Computed values

[transition-state theory on optB88-vdW//r2SCAN+rVV10 (no better than guessing on published processes)] pristine Ru(0001) compared to a-HfO2 with a surface OH density of 6.7 per nm², initial uptake of MoO2Cl2 after the inhibitor (dimethylamino)trimethylsilane (100 Pa; a layer with a one-molecule gap in each cell wherever it stays), gas-phase precursor at a pressure of 10 Pa (remark: r2SCAN+rVV10 missed its lab check on sticking probabilities; first steps on ideal surfaces, not a film's selectivity; one patch of a glass that a learned potential made; this approach missed its lab check on selectivity; uptake on Ru(0001) may be too high): log10 of the uptake rate on Ru(0001) over that on HfO2 (250 °C) = 0.0